Calculated properties

| crystal | case | theory | shortest bond length Co-Co [Å] | longest bond length Co-Co [Å] | bond length Co-O (to the adsorbate) [Å] |
|---|---|---|---|---|---|
| clean (0001) surface of cobalt | surface Co atom (bonded to 9 Co, and to O of the adsorbate; 0.1 Å above the adsorbate-free surface's top heavy atom; one of 3 alike) beside intact adsorbed CF3COOH, θ = 1.19 nm⁻² | r2SCAN+rVV10 | 2.44 | 2.54 | 2.08 |